First-principles data

Crystal & System & Functional & Remark & Transition-state energy (relative to the separated reactants) [eV] & Activation barrier (from the adsorbed state) [eV] & Shift of the transition-state energy by the inhibitor (inhibited less uninhibited surface, each at its best site) [eV] \\
\hline
amorphous SiO2 with 4.1 OH per nm² & reaction O-H* + WCl5 → O-WCl4* + HCl at a full inhibitor layer of acetic acid (bound by AcOH + OH* → C2H3O2* + H2O; 3.4 per nm²), less one molecule per cell,, 1.45 nm² cell & rev-vdW-DF2//r2SCAN+rVV10 & not checked against measurements; an unconfirmed saddle; one patch of a glass that a learned potential made; the slab has a lower form & 0.20 & 1.28 & 0.56 \\